First-principles data

Calculations on the ($\mathrm{Al_{Si}}$–$\mathrm{Vac_{Si}}$) defect complex in diamond cubic silicon (charge -2, spin 1/2, about C2h symmetry, nucleus: Si with 4 Si at 2.35 to 2.36 Å, 3.97 Å from the atom with the most spin, mean of 4 alike) with r2SCAN on HSE06 geometries yield a net spin on the atom (in its Voronoi cell) of 0.015 electrons.